Computed values

Task: estimate the HSE result for the Hf$_2$ZrN$_2$(11$\bar{2}$0) surface (R3m) (11.2 Å slab).
Answer: calculated E$_{gap}$ 0.0 eV

Q: What does r²SCAN give for K substituting for Nb in Nb$_3$S$_4$ (P6$_3$/m) (1 out of 12)?
A: The electronic density of states near the Fermi level (within about 0.4 eV) is 0.383 states/eV per atom.

Q: What does TM give for Fr3OI (P63/mmc) (remark: doubtful: it includes the strain energy of another functional's geometry)?
A: The formation energy from the elements is -1.4 eV per atom.

Task: estimate the HSE result for the IrNi(10$\bar{1}$0) surface (R$\bar{3}$m) (4.6 Å slab).
Answer: electronic density of states near the Fermi level (within about 0.2 eV) 0.805 states/eV per atom

Q: What does HSE06+D3(BJ) give for O substituting for Cl (site 2 of 3) in MoSCl$_3$ (P$\bar{1}$) (1 out of 24) (remark: doubtful: it includes the strain energy of another functional's geometry)?
A: The substitution energy is -0.1 eV.

Task: estimate the PET-OMat-S (machine-learned potential) result for Nb$_5$VCr$_2$ (C2).
Answer: formation energy from the elements 0.1 eV per atom

Task: estimate the r2SCAN+D4 result for LuAlF$_6$ (Fm$\bar{3}$m) (remark: doubtful: it includes the strain energy of another functional's geometry).
Answer: formation energy from the elements -4.1 eV per atom

Task: estimate the r²SCAN result for Ni substituting for Al (site 2 of 7) in MoAl$_4$ (Cm) (1 out of 24) (remark: doubtful: it includes the strain energy of another functional's geometry).
Answer: substitution energy 1.5 eV

Task: estimate the HSE result for ZrSnPtS$_6$ (Cm).
Answer: calculated E$_g$^dir 2.200 eV and harmonic mean of the directional hole effective masses 0.817 m0

Task: estimate the DFT-LDA result for a nanosheet of MnCr$_2$O$_8$.
Answer: maximum local spin moment 2.664 Bohr magnetons

Task: estimate the HSE06+D3(BJ) result for a sheet of SbSeCl (P21/m) (2 layers).
Answer: calculated E$_{gap}$ 1.6 eV

Q: What does HSE06+D3(BJ) give for Br substituting for S in YCu$_2$Sb$_2$S$_2$O$_4$ (I4/mmm) (1 out of 8)?
A: The electronic density of states near the Fermi level (within about 0.4 eV) is 0.169 states/eV per atom.

Task: estimate the MS0 result for a neutral Bi monovacancy (site 1 of 2) in ordered Cs$_{0.5}$Rb$_{0.5}$CaBi (P4mm) (24-atom simulation cell, with respect to the elemental phases) (remark: doubtful: it includes the strain energy of another functional's geometry).
Answer: ΔE$_f$ 3.3 eV

Task: estimate the HSE result for a (0001) film of CrPd3Cu3 (about 11 Å thick (on the ordered crystal's own axes), with Mn for the outermost Cr) (remark: doubtful: the cells may be in different spin or electronic states, so their differences needn't come from the stated change).
Answer: total magnetic moment per atom 0.7 μB/atom

Task: estimate the OFR2 result for Ti$_2$TaSi$_4$Ge$_2$ (C2) (remark: doubtful: it includes the strain energy of another functional's geometry).
Answer: mixing energy relative to Ti$_2$TaGe$_6$ and Ti$_2$TaSi$_6$ in the C222 structure 14.64 meV atom⁻¹

Q: What does r²SCAN give for IrCo$_2$Ni (P$\bar{6}$m2)?
A: The formation energy from the elements is 0.0 eV per atom.

Task: estimate the r2SCAN+rVV10+SOC result for Lu substituting for Th in CaLa2ThN4 (I4/mmm) (1 in 4).
Answer: substitution energy 1.3 eV

Q: What does PET-MAD-S 1.6 (machine-learned potential) give for a neutral Se monovacancy in LaSnSe (I4/mmm) (30-atom simulation cell, with respect to the elemental phases)?
A: The ΔE$_f$ is 3.9 eV.

Task: estimate the Stillinger-Weber (force field) result for ordered Cd$_{0.6}$Hg$_{0.4}$S$_{0.2}$Te$_{0.8}$ (R3m).
Answer: Voigt–Reuss–Hill shear modulus 19.72 GPa, modulus of elasticity (Hill average) 51.77 GPa, second-order elastic constant C$_{11}$ 74.26 GPa, second-order elastic constant C$_{12}$ 32.58 GPa, second-order elastic constant C$_{13}$ 30.53 GPa and second-order elastic constant C$_{33}$ 78.24 GPa

Task: estimate the rMS-RPBEl result for a neutral Ga interstitial in In5GaP2Sb4 (Pmm2) (24-atom cell, from the pure elements) (remark: doubtful: it includes the strain energy of another functional's geometry).
Answer: ΔE$_f$ 1.3 eV

Q: What does HISS give for neutral antisite Ag on the Ni sublattice in Mg$_2$NiAg (P4/mmm) (32 atoms/cell)?
A: The electronic density of states near the Fermi level (within about 0.4 eV) is 0.300 states/eV per atom.

Task: estimate the r2SCAN+SOC result for Pt substituting for Rh in MgRh$_2$ (Fd$\bar{3}$m) (1 out of 16).
Answer: electronic density of states near the Fermi level (within about 0.4 eV) 0.883 states/eV per atom

Q: What does HSE give for Sb substituting for Bi in La$_5$Cu$_2$Bi (I4/mcm) (1 out of 4)?
A: The electronic density of states near the Fermi level (within about 0.4 eV) is 0.890 states/eV per atom.

Q: What does BEEF-vdW give for Pt substituting for Cu in Ag$_3$CuCo$_2$Sn$_2$ (R$\bar{3}$m) (1 out of 4)?
A: The electronic density of states near the Fermi level (within about 0.4 eV) is 0.601 states/eV per atom, the spin polarisation of the electronic states near the Fermi level is -35.16 % and the maximum local spin moment is 0.898 Bohr magnetons.